DFT results

## Ti<sub>4</sub>PdAg<sub>3</sub> (P4/mmm)
DFT (PBEsol) results
elastic stiffness coefficient c<sub>33</sub>: 188.0 GPa
elastic stiffness coefficient c<sub>44</sub>: 78.91 GPa
Poisson's ratio (Voigt–Reuss–Hill average): 0.355
polycrystalline longitudinal sound velocity: 4.926 km s⁻¹
transverse sound velocity v<sub>t</sub> of the polycrystalline aggregate: 2.334 km s⁻¹
elastic-constant Debye temperature T<sub>D</sub>: 310.7 K

## TiV<sub>2</sub>Ga<sub>3</sub> (Cmmm), -1.2% uniaxial strain along [010]
r2SCAN meta-GGA results
frequency of the lowest Γ-point optical mode (negative values denote imaginary frequencies): 173.5 cm⁻¹

## BaAuGaSn<sub>2</sub> (I4mm)
DFT (PBEsol) results
formation energy: -0.61 eV per atom

## Mg<sub>2</sub>YN (R-3m)
SCAN+rVV10 results
formation energy: -0.43 eV per atom

## SrRuZnH<sub>6</sub> (R3m)
r2SCAN meta-GGA results
remark: without LO-TO splitting
maximum zone-center phonon frequency (no LO-TO splitting): 1940 cm⁻¹

## ordered Sr<sub>1.5</sub>Ca<sub>0.5</sub>SO (P4/mmm)
AM05 results
relative permittivity ε<sub>r</sub> (electronic contribution, averaged over directions): 4.584
mean long-wavelength refractive index: 2.141
optical birefringence (extraordinary minus ordinary): -0.010

## CsPdBr<sub>3</sub> (C2/m), +4.5% biaxial strain in the (100) plane, other dimensions held
M06-SX results
computed E<sub>g</sub>^dir: 3.206 eV

## Cu3Ge (P63/mmc)
DFT (PBEsol) results
phonon-limited in-plane resistivity ρ<sub>ab</sub> at 300 K: 7.937 μΩ-cm
phonon resistivity ρ<sub>ph</sub> parallel to c at T = 300 K: 6.721 μΩ-cm
electron-phonon coupling constant λ: 0.292
average distance an electron travels between collisions at 300 K: 13.08 nm

## WSTe (R3m)
rVV10 results
mean atomic volume: 22.4 Å^3/atom

## LuScAs<sub>2</sub>O<sub>8</sub> (I-4m2), +4.5% shear strain between [001] and [100]
DFT (PBEsol) results
static k value: 12.2

## Na2AlGaTe4 (I-42m)
r2SCAN meta-GGA results
remark: without LO-TO splitting
maximum zone-center phonon frequency (no LO-TO splitting): 319 cm⁻¹

## La3Te2S (P-3m1), at 4 GPa
DFT-LDA results
density of electronic states g(E) within roughly 0.2 eV on either side of the Fermi level: 0.604 states/eV per atom

## Ba3GeSe5 (I4/mcm)
HSE06 hybrid DFT results
computed E<sub>g</sub>^dir: 1.788 eV

## ordered CdS<sub>0.625</sub>Te<sub>0.375</sub> (P3m1)
Stillinger-Weber (force field) results
mean atomic volume: 28.0 Å^3/atom

## CaAg<sub>2</sub>GeSi (I4mm)
HSE06 hybrid DFT results
computed electronic band gap: 0.00 eV

## TiNbAl (P6<sub>3</sub>/mmc)
HSE06 hybrid DFT results
mean atomic volume: 16.5 Å^3/atom